We ran revPBE on MoTiHf2Si4 (Pmmm, no. 47) and found that its density of electronic states g(E) within roughly 0.2 eV on either side of the Fermi level is 0.597 states/eV per atom.
We ran revPBE on Mo3WN4 (P-6m2, no. 187) (under +1.2% shear between [11-20] and [1-100]) and found that its density of electronic states g(E) within roughly 0.2 eV on either side of the Fermi level is 0.360 states/eV per atom.